Calculated properties

Within r²SCAN+rVV10, a parallel bilayer of H-MoTe2 in AbA BcB stacking (at -4% biaxial strain, sites lettered from the bottom, anions in capitals) (remark: not checked against measurements) is found to have an electron transfer from the lower layer to the upper of 0.85 ×10¹² cm⁻².

Within r2SCAN meta-GGA, Ir in Fm-3m, cubic (relaxed [100] tensile loading at a fixed hydrostatic pressure of −2 GPa, stress and strain measured from equilibrium at that pressure) (remark: past the first instability in r2SCAN) is found to have a lowest phonon frequency (over a small supercell's wavevectors without the translations, negative if imaginary, at 12.5% tensile strain) of -1.92 THz, a lowest phonon frequency (over a small supercell's wavevectors without the translations, negative if imaginary, at 15% tensile strain) of -2.82 THz and a lowest phonon frequency (over a small supercell's wavevectors without the translations, negative if imaginary, at 17.5% tensile strain) of -3.35 THz.

aqueous [MoO2Cl2(H2O)2] (distorted octahedral, singlet) was studied in ωB97M-V/SMD//B3LYP-D4 with no outer waters, where its Wiberg bond order from Mo to Cl equals 0.65, its Wiberg bond order from Mo to oxo equals 1.85 and its Wiberg bond order from Mo to water equals 0.19.

Within r²SCAN+rVV10, an m-Hf0.5Zr0.5O2 (-111) slab in vacuum (P21/c, 3 cation layers) (Hf and Zr ordered on alternate planes, bare slab with its in-plane cell relaxed, areas taken before relaxation) (remark: not checked against measurements) is found to have a spacing between cation layers 1 and 2 (counted from the surface, mean of both faces) of 3.197 Å.

Within RPBE//rev-vdW-DF2, the bond scission of adsorbed CHCOH that gives CCOH* and H* on ruthenium (0001) is found to have an activation barrier from the adsorbed reactant of 0.79 eV and an energy of the transition state relative to the gas-phase reactant of -1.97 eV.

An O atom (bonded to 3 Hf at 2.08 to 2.10 Å; 5.4 Å into the amorphous HfO2 from the interface) in a stack of amorphous HfO2 on amorphous InGaZn4O7 was studied in PBEsol ΔSCF on HSE06 geometries (remark: atoms' shifts narrowly missed their lab check; one small model of the interface; includes this model's interface dipole), where its core-level O 1s binding-energy shift (relative to the mean line inside the amorphous InGaZn4O7) equals -0.41 eV, its initial-state part of the O 1s shift (relative to the mean line inside the amorphous InGaZn4O7) equals -0.79 eV and its final-state (screening) part of the O 1s shift (relative to the mean line inside the amorphous InGaZn4O7) equals 0.38 eV.

gaseous Ir(CO)(PMe3) (name: carbonyl(trimethylphosphine)iridium) was studied in ωB97M-V//ωB97X-D3(BJ), where its Ir 5d share of the extra electron's orbital in the relaxed anion equals 78 %, its Ir 6s share of the extra electron's orbital in the relaxed anion equals 12 %, its P 3p share of the extra electron's orbital in the relaxed anion equals 4 % and its root-mean-square radius of the extra electron's orbital in the relaxed anion equals 1.5 Å.

The etch step (*Si)(*SiF)2SiF + MeOH(g) → (*Si)(*SiF)2Si(OCH3) + HF(g) (MeOH replacing F) on Si(110), with one F on each top Si atom (1.25 nm² cell) was studied in transition-state theory on HSE06-D3(BJ)//r²SCAN+rVV10 with a ωB97M-V cluster correction (remark: r2SCAN+rVV10 missed its lab check on barriers), where its log10 of the rate of crossing the barrier in s⁻¹ (from the gas at 1 Torr, per free site, 25 °C) equals -11.7, its log10 of the rate of crossing the barrier in s⁻¹ (from the gas at 1 Torr, per free site, 250 °C) equals -6.2, its log10 of the rate of crossing the barrier in s⁻¹ (from the gas at 1 Torr, per free site, 600 °C) equals -3.1, its log10 of the rate constant of crossing the barrier in s⁻¹ (from the adsorbed state, 25 °C) equals -7.8, its log10 of the rate constant of crossing the barrier in s⁻¹ (from the adsorbed state, 250 °C) equals 0.8 and its log10 of the rate constant of crossing the barrier in s⁻¹ (from the adsorbed state, 600 °C) equals 5.3.

Within RPBE, S_Ti at the (131) twin boundary in C54 TiSi2 (1 solute atom per 0.73 nm², axes chosen with a < b < c) (remark: not checked against measurements) is found to have a Rice-Wang change in the work of separation per solute atom (negative if embrittling) (solute at its most stable site on either fracture surface) of -3.36 eV.

Na-Al co-doped wurtzite ZnO with 16.7% Na and 16.7% Al on the cation sites (zero stress, single Zn32Na8Al8O48 SQS, lowest-energy unconstrained switching path found, 48 f.u. reversed) was studied in r²SCAN+rVV10, where its volume per cation site (at the transition state) equals 23.82 Å³, its c/a ratio (at the transition state) equals 1.572 and its calculated band gap (at the transition state) equals 1.08 eV.

Within transition-state theory on r²SCAN+rVV10, the reaction Ru(EtCp)(NC4H4) → C11H12NRu* + H* (by C-H scission; Ru(EtCp)(NC4H4) = (ethylcyclopentadienyl)(pyrrolyl)ruthenium) on bare Mo(110) (1.12 nm² cell, gas at 10 Pa) (remark: this method missed its lab check on sticking probabilities; the adsorbed molecule has a nearly broken bond; with estimated vibrations) is found to have a log10 of the net rate per site in s⁻¹, ignoring competing reactions (150 °C) of 4.2, a log10 of the net rate per site in s⁻¹, ignoring competing reactions (250 °C) of 4.2, a log10 of the net rate per site in s⁻¹, ignoring competing reactions (350 °C) of 4.1 and a log10 of the net rate per site in s⁻¹, ignoring competing reactions (450 °C) of 4.1.

Within ωB97M-V/C-PCM//B3LYP-D4 with no outer waters, the aqueous equilibrium [Pt(H2O)4]²⁺ + C3H4N2 ⇌ [Pt(C3H4N2)(H2O)3]²⁺ + H2O (ligand, in any protonation state: imidazole) (remark: the same calculation in ωB97M-V/SMD missed its lab check) is found to have a log10 of the binding constant at 25 °C of 19.1.

Within LC-ωPBE-D3(BJ)/SMD//B3LYP-D4, the aqueous oxidation of the Ge-Si bond of GeH-Si at a corner of a ten-atom cage cut from silicon and capped with H, as on a (111) face, with Si elsewhere (a cluster model of SiGe) by HO2⁻ (stepwise oxidation mechanism, 3 additional explicit waters, etchant concentration 1 mol/L) (remark: this method missed its lab check; ωB97M-V's barriers for Ge and SiGe are far above those from measured etch rates) is found to have a Gibbs energy barrier at 25 °C (largest rise from the reactants or any minimum reached first) of 79.7 kJ/mol and a log10 of the Eyring rate per bond in s⁻¹ (25 °C, 1 mol/L of etchant) of -1.2.

a shorted capacitor of wurtzite Al0.67Sc0.33N (0001) on Ti-ended TiN(111) and under Al(111) (8 cation planes thick, ordered alloy with zigzag chains of the rarer cation, rock-salt TiN and fcc Al strained to fit the film, abrupt single-domain model, polarized away from the top interface, planes counted from the interface that the polarization points away from) was studied in r²SCAN+rVV10 (remark: not checked against measurements; the bottom electrode is strained by up to 5.6%; an electrode reconstructed), where its out-of-plane polar cation-anion offset in cation plane 7 equals 0.52 Å and its out-of-plane polar cation-anion offset in cation plane 8 equals 0.55 Å.

Hf_Mg in rock-salt MgO (q = +2, n_def = 1 × 10²⁰ cm⁻³, no scattering by free carriers) was studied in r²SCAN + T-matrix and Boltzmann transport (remark: this method missed its lab check on dopants that give free carriers; the defect's scattering is probably a little low), where its reduction of the lattice thermal conductivity at 300 K equals 34 % and its added thermal resistivity at 300 K equals 9.4 m K/kW.

Within one-shot HSE06 on r²SCAN+rVV10 orbitals and geometries, a free-standing (100) film of 8 cation layers cut from tetragonal (P42/nmc) ZrO2 (indexed on a 3.6 × 3.6 × 5.2 Å cell, with 3 NH3 taken up on each face per 37 Å² cell) (remark: this method missed its lab check; some molecules are loosely bound and turn easily; sensitive to the arrangement of H; the k-mesh can miss a band edge) is found to have an ionisation energy (from the bulk band edge, mean of both faces) of 6.29 eV.

A Ga atom (bonded to 4 O; 2.73 Å from the defect) at an O vacancy (charge +2; the missing O was bonded to 2 In and 1 Zn; nearest metals In at 2.5 Å, In at 2.5 Å, Zn at 2.6 Å, Ga at 2.7 Å and Ga at 3.4 Å) in a-InGaZnO (In:Ga:Zn = 2:1:1) was studied in HSE06 on r²SCAN geometries (remark: such values missed their lab check; a learned potential made the glass), where its quadrupole coupling C_Q of ⁷¹Ga equals 22.4 MHz.

the reaction CH3C(CH)NC(CH3)(O)NC(CH2)CH2* → CH3C(CH)NC(CH3)NC(CH2)CH2* + O* on Cu(111) was studied in rev-vdW-DF2 (remark: not checked against measurements), where its reaction energy (each species adsorbed separately) equals -0.64 eV.

Within HSE06 on r²SCAN geometries, an O atom (bonded to 3 In and 1 Zn; 2.72 Å from the defect) at interstitial H (charge -1; as H on metal; nearest metals Zn at 1.7 Å, Zn at 1.8 Å, In at 2.2 Å, Zn at 3.3 Å and Zn at 3.3 Å) in amorphous In-Zn oxide (In:Zn = 1:1) (remark: such values missed their lab check; a learned potential made the glass; usually not the lowest form at this charge; includes a lasting rearrangement of the glass; the sign means little, as η is near 1) is found to have a quadrupole coupling C_Q of ¹⁷O of -2.45 MHz.

Within r²SCAN+rVV10, anatase TiO2:Zr (1 Zr_Ti per 8 f.u.) ((001)-oriented film under +2% biaxial strain, space group P2) (remark: not checked against measurements) is found to have a mean bond length of Ti of 1.958 Å, a shortest bond of Ti of 1.870 Å, an effective coordination number of Ti of 5.9, a largest displacement of Ti from its ideal site of 0.15 Å, a mean bond length of Zr of 2.074 Å and a shortest bond of Zr of 2.058 Å.

Within a collision-limit estimate on ωB97M-V//PBE0-D3(BJ) with Lindemann falloff, the gas-phase reaction BH2N(C(CH3)(NCH(CH3)2))(CH(CH3)2) → BH2N(C(CH3)(NCHCH3))(CH(CH3)2) + CH3 (remark: not checked against measurements) is found to have a log10 of an upper bound on the rate constant in s⁻¹ (300 °C, in 100 Pa of N2) of -10.5.

anatase TiO2:Ge (4 Ge_Ti per 8 f.u.) (single SQS, zero stress, space group P2221) was studied in r²SCAN+rVV10 (remark: not checked against measurements), where its shortest lattice constant equals 3.724 Å, its middle lattice constant equals 3.724 Å, its longest lattice constant equals 9.403 Å, its volume per formula unit equals 32.61 Å³ and its largest displacement from an ideal site equals 0.11 Å.

Within r²SCAN+rVV10, ClF3 on am-SiO2 with a surface Si-CH3 concentration of 4.1×10¹⁴ cm⁻² (coverage 0.69 × 10¹⁴ cm⁻², molecular state) (remark: not checked against measurements; one small patch, and a learned potential made the glass; at best metastable, as a reacted form is lower in r2SCAN+rVV10) is found to have an adsorption energy (negative if bound) of -0.52 eV.

Within LAK on r²SCAN geometries, an O atom (bonded to 1 In and 2 Ga at 1.83 to 2.12 Å) in low-density a-InGaZnO4 model with ρ = 5.24 g·cm⁻³ (pristine, quenched model 5) (remark: such values missed their lab check; a learned potential made the glass) is found to have a quadrupole coupling C_Q of ¹⁷O of 4.89 MHz.

rock-salt LaS in Fm-3m (r2SCAN structure) was studied in r²SCAN + spin-orbit coupling + Boltzmann transport with a constant mean free path (remark: not checked against measurements; without dispersion, so weakly bound layers or chains may lie too far apart), where its transverse orbital magnetoresistance Δρ/ρ (averaged over three axes, with field times mean free path at 100 T nm) equals 0.14 %, its transverse orbital magnetoresistance Δρ/ρ (averaged over three axes, with field times mean free path at 1000 T nm) equals 4.1 %, its longitudinal orbital magnetoresistance Δρ/ρ (averaged over three axes, with field times mean free path at 100 T nm) equals 0.12 % and its longitudinal orbital magnetoresistance Δρ/ρ (averaged over three axes, with field times mean free path at 1000 T nm) equals 1.8 %.

N adatom defect on a suspended 1T-HfS2 monolayer was studied in dielectric-dependent range-separated hybrid r²SCAN (remark: the same atoms are lower as another defect; such values missed their lab check), where its transition level above valence band (+1/0) equals 1.00 eV, its transition level below conduction band (+1/0) equals 2.05 eV, its transition level relative to the vacuum level (+1/0) equals -6.49 eV, its transition level above valence band (0/-1) equals 2.01 eV, its transition level below conduction band (0/-1) equals 1.05 eV and its transition level relative to the vacuum level (0/-1) equals -5.49 eV.

Within a collision-limit estimate on r²SCAN-D4//PBE0-D3(BJ), the gas-phase reaction V(NtBu)Et3 → V(NtBu)Et2 + Et (remark: not checked against measurements) is found to have a log10 of an upper bound on the high-pressure rate constant in s⁻¹ (200 °C) of -4.1, a log10 of an upper bound on the high-pressure rate constant in s⁻¹ (300 °C) of 0.0 and a log10 of an upper bound on the high-pressure rate constant in s⁻¹ (400 °C) of 2.9.

one N atom replacing one O atom in a-Ga2O3 (O site, originally CN = 3 with r(O–Ga) = 1.82, 1.87, 2.16 Å) was studied in HSE06 hybrid DFT (remark: a learned potential made the glass; not checked against measurements, and a related check on crystals missed; a single hole may be bound too weakly; one site in one model), where its transition level below conduction band (+1/0) equals 1.51 eV, its transition level below conduction band (0/-1) equals 1.78 eV, its transition level above valence band (+1/0) equals 1.92 eV and its transition level above valence band (0/-1) equals 1.66 eV.

Within HSE06 hybrid DFT, Be_i diffusion in hexagonal GaN (path: the lowest for long-range travel within one plane, charge +2) (remark: a rival form or path lies close; not checked against measurements) is found to have a migration volume (positive if pressure raises the barrier) of -0.6 Å³, a slope of the migration barrier with tensile biaxial strain in the (001) plane of 28 meV/%, a slope of the migration barrier with tensile strain under uniaxial stress along [100] (minimum over orientations) of 9 meV/% and a slope of the migration barrier with tensile strain under uniaxial stress along [100] (maximum over orientations) of 11 meV/%.

CH3CH(CH2)CH3 adlayer on Al-terminated Al3Ta(110) (cell cross-section 1.4 nm^2) was studied in RPBE//rev-vdW-DF2 (remark: not checked against measurements; at best metastable in rev-vdW-DF2; may be far too high, as forms that rebuild the surface were set aside), where its mean formation energy per adsorbate (6.5 per nm², against CH4(g) and H2(g)) equals 5.04 eV.

N in place of one Si atom 0.6 Å below the Si-terminated hexagonal MoSi2(10-11) surface (N relaxes off the site) was studied in BEEF-vdW on rescaled rev-vdW-DF2 geometries (remark: the same calculation in rev-vdW-DF2 missed its lab check on pure metals; metastable, as a structure with a displaced host atom lies over 1 eV lower), where its substitution energy (N taken from gaseous NH3 minus 3/2 H2, Si returned to solid Si) equals 1.84 eV and its segregation energy (from the like site 4.5 Å deep, negative if this site is favored) equals -2.06 eV.

Within transition-state theory on r²SCAN+rVV10, tetrakis(ethylmethylamido)hafnium adsorbed on a full inhibitor layer of aniline (bound by aniline → C6H6N* + ½ H2; 2.0 per nm²) on pristine W(110) (1.48 nm² supercell, gas pressure 10 Pa) (remark: not checked against measurements; with estimated vibrations) is found to have a log10 of the equilibrium fractional coverage by the intact molecule, ignoring reactions (250 °C) of -6.2.